Simulation summary

2H-stacked WS2 (P63/mmc) in which arsenic substitutes for 1.56% of the sulfur atoms (impurity density 5.7×10²⁰ cm⁻³) (bulk layered compound, periodic impurities in the neutral charge state, lattice vectors from r2SCAN+rVV10 before doping, SOC off) was studied in HSE06 on r2SCAN+rVV10 geometries (remark: not checked against measurements), where its hole–dopant scattering potential (rms matrix element × cell volume) for states 0.57 Å⁻¹ apart and 0.52 eV from the band edge equals 80 eV Å³.